We ran HSE06 hybrid DFT on an As vacancy (V_As) in magnesium gallium tin arsenide MgGa2SnAs4 (I-42m, no. 121) (remark: further charges may be stable) and found that its (+1/-1) charge transition level above the VBM is 0.99 eV and its (+1/-1) charge transition level below the CBM is 0.17 eV.
We ran r2SCAN+SOC on CoRu3 intermetallic (P6_3/mmc, no. 194) and found that its orbital contribution to the Ru magnetic moment with spins oriented along the c axis is 0.002 μB and its μ_orb of Ru (spins ∥ [210]) is 0.000 μB.
When SmCOB (Cm, no. 8) is calculated with r2SCAN meta-GGA, the m*_pol (electron) is 1.5 m_0.
We ran r2SCAN with HSE06 band edges on Nb on Ti's site in BaMg3TiN4 (Cm) (in the growth that favours it most) (remark: further charges may be stable) and found that its midgap formation energy is -0.03 eV.
We ran r2SCAN meta-GGA on BaMg4Mn6O15 (Im-3m) and found that its Curie temperature is 301 K, its T_MFA is 532 K, its asymptotic Curie temperature is 532 K, its quadratic spin-wave dispersion coefficient is 100 meV Å² and its exchange stiffness constant Aex is 3.1 pJ/m.
When LaYIrGa intermetallic (Amm2, no. 38) is calculated with r2SCAN meta-GGA, the electric field gradient Vzz at Ir is -35.0 ×10²¹ V/m², the Ir quadrupolar asymmetry parameter ηQ is 0.49, the magnitude of the Ir quadrupole coupling constant is 691 MHz and the highest NQR transition frequency for Ir is 359 MHz.
We ran r2SCAN meta-GGA on Ag3OsCl2F6 (C2/m, no. 12) and found that its electric field gradient Vzz at Os is 5.05 ×10²¹ V/m², its Os quadrupolar asymmetry parameter ηQ is 0.89, its magnitude of the Os quadrupole coupling constant is 105 MHz and its highest NQR transition frequency for Os is 59.1 MHz.
We ran r2SCAN meta-GGA on SrCa2Ag intermetallic (P4/mmm, no. 123) and found that its ρλ figure of merit along the worst transport axis is 60.6 ×10⁻¹⁶ Ω m².
When Bi2Te3(0001) on a BeTe(110) substrate is calculated with r2SCAN+rVV10 with HSE06 band edges, the valence band step from BeTe to Bi2Te3 is 0.06 eV and the conduction band step from BeTe to Bi2Te3 is -2.24 eV.
We ran r2SCAN+SOC on Ba2Zn2Sb2O (P63/mmc) (remark: The undoped crystal's own electrons and holes change the coefficient by 10 μV/K or more up to 10¹⁹ per cm³ at 900 K, and the second set's often at heavier doping and lower temperature too. Those values hang on the gap, and on giving electrons and holes the same relaxation time. r2SCAN usually makes a gap too narrow. HSE06 gives these bands a gap of 0.85 eV) and found that its intrinsic carrier density at room temperature is 2.7e+13 per cm³.
We ran r2SCAN meta-GGA on LiThPt2Ga2 intermetallic (P-3m1, no. 164) and found that its Pt quadrupolar asymmetry parameter ηQ is 0.00.
We ran r2SCAN+U+rVV10 shifted to the HSE06 gap on the cesium mercury nickel bromide Cs2Hg2NiBr8 (C2/m, no. 12) and found that its refractive index at 589 nm for light polarized along b is 1.90, its n(589 nm) at 18° from c is 1.92 and its refractive index at 589 nm in a direction 35° from the a axis is 2.14.
When iron monoaluminide (Imma, no. 74) is calculated with r2SCAN+SOC, the magnetocrystalline anisotropy K is 0.67 MJ/m³ and the E_MAE is 0.11 meV per magnetic atom.
When Ca3Cu2Zn2P4 (P-3m1) is calculated with HSE06+SOC, the a-axis electrical conductivity per relaxation time σ/τ of the undoped material at room temperature is 1.6e-05 ×10¹⁸ per Ω m s and the relaxation-time-normalized electrical conductivity of the undoped crystal parallel to the c axis at room temperature is 3.7e-06 ×10¹⁸ per Ω m s.
When PbHg2S2I2 (P4/mbm) is calculated with r2SCAN+rVV10, the Pb quadrupolar asymmetry parameter ηQ is 0.00, the electric field gradient Vzz at Hg is -56.9 ×10²¹ V/m², the Hg quadrupolar asymmetry parameter ηQ is 0.05, the magnitude of the Hg quadrupole coupling constant is 532 MHz and the highest NQR transition frequency for Hg is 266 MHz.
We ran r2SCAN meta-GGA on a neutral Ga vacancy in Co2VGa (Fm-3m) (Ga-rich) (remark: ends as Co on Ga's site beside a vacancy of Co) and found that its Δμ_tot is 2.9 μB.
When chalcopyrite lithium indium telluride (I-42d, no. 122) is calculated with r2SCAN+rVV10, the 1D u_rms(Li) at 298 K is 0.175 Å, the 1D u_rms(In) at 298 K is 0.141 Å and the 1D u_rms(Te) at 298 K is 0.141 Å.
We ran r2SCAN+SOC on the iron aluminum silicide FeAlSi (I4mm, no. 107) and found that its orbital contribution to the Fe magnetic moment with spins oriented along the c axis is 0.014 μB and its m_orb(Fe) for M ∥ a is 0.013 μB.
When the nickel platinum germanide Ni15PtGe4 (P4/mmm, no. 123) is calculated with r2SCAN+SOC, the orbital contribution to the Pt magnetic moment with spins oriented along the c axis is 0.140 μB.
When the barium lead mercury fluoride BaPb2HgF8 (Pmmm, no. 47) is calculated with r2SCAN meta-GGA, the Pb quadrupolar asymmetry parameter ηQ is 0.55.
We ran DD-RSH-CAM on O substituting for P (O_P) in BaCaMgSbP (Cmc2_1, no. 36) and found that its (+1/0) charge transition level above the VBM is 0.96 eV and its (+1/0) charge transition level below the CBM is 0.47 eV.
We ran r2SCAN meta-GGA on potassium magnesium carbonate (R-3m, no. 166) (at 300 K) and found that its κL,a is 4.0 W/m·K, its b-axis lattice thermal conductivity is 4.0 W/m·K and its lattice thermal conductivity along [001] is 2.5 W/m·K.
We ran r2SCAN meta-GGA on the cesium rhodium arsenide CsRh2As2 (I4/mmm, no. 139) and found that its smallest principal Drude plasma energy ħω_p is 1.36 eV, its lowest plasmon excitation energy is 21.10 eV and its energy width ΔE of the hyperbolic window is 0.13 eV.
When VRh3(100) on top of FeSe2(101) is calculated with r2SCAN+rVV10 with HSE06 band edges (remark: this method failed a lab check: a barrier's change between two metals on one substrate), the n-type Schottky barrier height is 0.74 eV and the p-type Schottky barrier height is 0.81 eV.
We ran r2SCAN with HSE06 band edges on Ni substituting for In (Ni_In) in barium indium oxide BaIn2O4 (P2_1/m, no. 11) (site 2e at 0.84 0.25 0.89) and found that its zero-phonon line for electron capture in charge state +1 is 2.20 eV, its reorganisation energy λ for electron capture by a centre of charge +1 is 1.08 eV, its ⟨ħω⟩ (e⁻ capture, initial q = +1) is 59 meV, its Huang–Rhys factor S (lower bound, electron capture, q = +1) is 18.3, its classical electron capture barrier ΔEb (initial charge +1) is 0.29 eV and its peak photon energy emitted if electron capture by the +1 charge state is radiative is 1.13 eV.
We ran HSE06 hybrid DFT on a substitutionally disordered alloy of ZnGe0.375Sn0.625P2 (I-42d, no. 122) and found that its calculated band-gap bowing is 0.73 eV.
We ran r2SCAN+rVV10 with HSE06 band edges on NbAs(001) on top of Cu3TaSe4(100) (remark: this method failed a lab check: a barrier's change between two metals on one substrate) and found that its n-type Schottky barrier height is 0.65 eV and its p-type Schottky barrier height is 1.75 eV.
We ran r2SCAN with HSE06 band edges on F on O's site in Hf3ZrO8 (P-1) (site 2i at 0.43 0.35 0.83, in the growth that favours it most) (remark: further charges may be stable) and found that its formation energy at the VBM for charge state 0 is 0.75 eV.
We ran r2SCAN meta-GGA on La3Mg3PtIn2 (P-62m) and found that its electric field gradient Vzz at Pt is -26.3 ×10²¹ V/m² and its Pt quadrupolar asymmetry parameter ηQ is 0.00.
When an O interstitial (O_i) in copper niobium oxide CuNbO3 (C2/m, no. 12) is calculated with r2SCAN with HSE06 band edges, the (-1/-2) charge transition level above the VBM is 1.05 eV and the (-1/-2) charge transition level below the CBM is 1.16 eV.
When Cd5OS4 (I-4m2, no. 119) is calculated with GW (G0W0 from r2SCAN), the calculated Eg is 2.01 eV.
When electrons in SiC (P63mc) is calculated with HSE06+SOC, the thermopower S with 1e+18 carriers/cm³ at 900 K is -640 uV/K, the thermopower S with 1e+19 carriers/cm³ at 900 K is -442 uV/K, the thermopower S with 1e+20 carriers/cm³ at 900 K is -250 uV/K and the thermopower S with 1e+21 carriers/cm³ at 900 K is -89 uV/K.